Computed values

Crystal & Space group & Case & Method & Remark & Result \\
\hline
CdCuTi6 & Pm-3 & - & DFT-r2SCAN & - & formation energy 0.00 eV/atom \\
GeNNa & P63mc & (11-20) facet & DFT-r2SCAN & - & valence band maximum below the vacuum level 3.12 eV \\
SrTa2N4 & P21/c & - & DFT-HSE06 & - & calculated E_g (direct) 3.97 eV; crystal density 6.92 g/cc; E_compound − E_competing phases -14 meV/atom \\
Re2TaW & Fm-3m & - & DFT-r2SCAN & - & crystal density 19.45 g/cc; E_compound − E_competing phases 46 meV/atom; cohesive energy 7.97 eV/atom; N(E_F) 0.52 per eV per atom \\
O12Sr4Ta3V & C2/m & - & DFT-r2SCAN & - & crystal density 7.33 g/cc; E_compound − E_competing phases 19 meV/atom; cohesive energy 6.69 eV/atom; N(E_F) 0.11 per eV per atom \\
BaSn19Sr3Zn4 & R3m & - & r2SCAN+rVV10 & - & r2SCAN-BTE phonon thermal conductivity at 300 K, maximised over all directions 0.31 W m⁻¹ K⁻¹ \\
C4K3S & R-3m & - & r2SCAN+rVV10 & - & formation energy -0.45 eV/atom \\
As4Hf3 & I-43d & (111) facet & DFT-r2SCAN & perhaps lowered by a distortion & surface energy 0.95 J/m^2 \\